crystal & case & functional & remark & co-adsorption energy of the two reactant molecules (negative if bound) [eV] & ΣE(isolated products) − ΣE(isolated reactants) [eV] & relative energy of the adsorbed product state (separated reactants = 0) [eV] \\
\hline
amorphous SiO2 with 4.1 OH per nm² & etch step (*O)3Si(OH) + H2O(g) + H2O(g) → (*O)2Si(OH)2 + *OH + H2O(g) (H2O breaking the Si-O back bond, with a second H2O as the proton's relay), at the Si that starts bonded to O at 1.60, O at 1.63, O at 1.64 and O at 1.64 Å, whose 1.64 Å bond breaks, 1.45 nm² cell & HSE06-D3(BJ)//r²SCAN+rVV10 with a ωB97M-V cluster correction & not checked against measurements; one patch of a glass that a learned potential made; one site of one small amorphous model; the surface is metastable, as it has a lower form & -1.31 & -0.46 & -0.82 \\